[r2SCAN+SOC] Sr5MgZn2 (space group Fmmm), neutral Mg vacancy, 32-atom cell, from the pure elements (remark: doubtful: it includes the strain energy of another functional's geometry): formation energy E_f = 0.5 eV
[DFT (PBEsol)] GaAl₅N₆ (space group Amm2, #38), neutral missing Ga atom (v(Ga)), 48-atom cell, from the pure elements: formation energy E_f = 5.8 eV
[MACE-MPA-0 (machine-learned potential)] MgAu₃Cu (space group C2/c, #15), neutral Au-on-Mg antisite defect (Au(Mg)), 30-atom cell, from the pure elements: formation energy E_f = 1.4 eV
[r2SCAN meta-GGA] Sr₃MgO (space group Pm3̄m, #221), neutral missing O atom (v(O)), 40-atom cell, from the pure elements (remark: doubtful): formation energy E_f = 6.1 eV